Q: What does DFT-LDA give for cubic indium mononitride?
A: The total energy per atom referenced to the wurtzite (B4) structure is 10.56 meV/atom.

Q: What does GGA-PBE give for zincblende zinc monoxide?
A: The total energy per atom referenced to the wurtzite (B4) structure is 7.03 meV/atom.

Task: estimate the PET-OMAD-S (machine-learned potential) result for zinc-blende GaN (space group F-43m).
Answer: total energy per atom referenced to the wurtzite (B4) structure 4.75 meV/atom

Task: estimate the SevenNet-0 (machine-learned potential) result for rocksalt cadmium monosulfide (remark: doubtful: it includes the strain energy of another functional's geometry).
Answer: total energy per atom referenced to the wurtzite (B4) structure 128.3 meV/atom

Q: What does MACE-MPA-0 (machine-learned potential) give for aluminium nitride (space group Fm-3m)?
A: The total energy per atom referenced to the wurtzite (B4) structure is 173.4 meV/atom.

Task: estimate the GFN1-xTB (tight binding) result for boron nitride (space group F-43m).
Answer: total energy per atom referenced to the wurtzite (B4) structure -23.74 meV/atom